crystal  space group  case  functional  estimated Eem(Eu²⁺, 5d → 4f) [eV]
cubic RbKSiF6  F-43m, No. 216  site: Rb  an estimate of Eu²⁺'s light (r2SCAN+U ΔSCF and a learned potential's force constants, scaled to measurement)  3.71
monoclinic Sr2BeBr6  C2, No. 5  -  an estimate of Eu²⁺'s light (r2SCAN+U ΔSCF and a learned potential's force constants, scaled to measurement)  3.00
CaCN2  Pnma  -  an estimate of Eu²⁺'s light (r2SCAN+U ΔSCF and a learned potential's force constants, scaled to measurement)  2.40
tetragonal KBF4  I41/a, No. 88  -  an estimate of Eu²⁺'s light (r2SCAN+U ΔSCF and a learned potential's force constants, scaled to measurement)  3.41